DFT results

At the r²SCAN level, Pt interstitial in a-HfO2 (charge state -1, averaged over the lowest-energy site in each cell) (remark: a learned potential made the glass) shows a Bader charge of Pt of -0.54 e and a net spin moment of 1 μB. At the r²SCAN level, an additional atom of platinum in Pd2Si (#189) (on a Pd site, having kicked out the Pd atom) shows a Bader charge of Pt of -1.18 e, a magnetic moment of Pt of 0 μB, a relaxation volume of 19.0 Å³, a shortest Pt-Si distance of 2.36 Å and a shortest Pt-Pd distance of 2.73 Å. At the r²SCAN level, Pt diffusion via vacancies in Ru2Al3 (#139) (starting from an Pt_Al–V_Al pair, whose minimum-energy arrangement puts Pt on the Ru sublattice) shows a Bader charge of Pt (at the transition state) of -2.16 e, a magnetic moment of Pt (at the transition state) of 0 μB, a relaxation volume (at the transition state) of -3.8 Å³, a shortest Pt-Al distance (at the transition state) of 2.46 Å and a shortest Pt-Ru distance (at the transition state) of 2.66 Å. At the r²SCAN level, Pt on Ti's site in amorphous Ti42Si8N50 (mean over sites) (remark: a learned potential made the glass) shows a Bader charge of Pt of -0.39 e, a Bader volume of Pt of 21.0 Å³, a magnetic moment of Pt of 0 μB and a distance from Pt to its nearest atom of 2.08 Å. According to r2SCAN on r2SCAN+rVV10 geometries, a surface Pt atom (bonded to 9 Pt, and to Si of the adsorbate; 0.2 Å above the adsorbate-free surface's top heavy atom) beside the adsorbed product of the step SiCl4 → SiCl3* + Cl* on bare Pt(111) (coverage 0.94 per nm²) (remark: the program warned about the relaxation's electronic state; the product may have lower forms) has a Bader charge of Pt (ground state) of -0.60 e and a Bader charge of Pt (with the core hole, counting its charge) of -0.49 e. According to r²SCAN, an extra Pt atom in amorphous Si3N4 (charge +2, mean over cells' lowest sites) (remark: a learned potential made the glass; the guest binds to a flaw of the glass in some cells) has a Bader charge of Pt of 0.55 e and a net spin moment of 0.0 μB. At the r²SCAN level, Pt migration by the interstitial mechanism in MoN (Pnma) (axes b < c < a) shows a Bader charge of Pt (in the lowest state) of -0.91 e, a magnetic moment of Pt (in the lowest state) of 0 μB, a relaxation volume (in the lowest state) of 24.7 Å³, a shortest Pt-Mo distance (in the lowest state) of 2.40 Å and a shortest Pt-N distance (in the lowest state) of 2.72 Å. At the r²SCAN level, Pt on Ta's site in Ta4N5 (I4/m) shows a Bader charge of Pt of 0.09 e, a magnetic moment of Pt of 0 μB, a relaxation volume of 8.5 Å³ and a shortest Pt-N distance of 1.93 Å. According to r²SCAN, a Pt atom (bonded to 1 H at 1.76 Å and 9 Pt at 2.73 to 2.86 Å; bonded to the added H; 2.0 Å into the electrode from the electrode's outer plane) at interstitial H (3.8 Å into the electrode from the electrode's outer plane) in a stack of monoclinic HfO2(010) between Pt(111) electrodes (remark: one small model of the interface; a lower structure may be missing) has a Bader charge of Pt (ground state) of 0.01 e. At the r2SCAN on r2SCAN+rVV10 geometries level, a Pt atom (bonded to 4 C, and to 4 W of the surface) of intact adsorbed Pt(MeCp)Me3 on bare W(110) (coverage 0.88 per nm²) (remark: partly dissociated, with a bond stretched by over 18%; at best metastable, as a reacted form is lower) shows a Bader charge of Pt (ground state) of -0.12 e, a Bader charge of Pt (with the core hole, counting its charge) of -0.18 e and an adsorbate's gain of Bader electrons with the core hole (which overstates the charge transfer) of 0.91.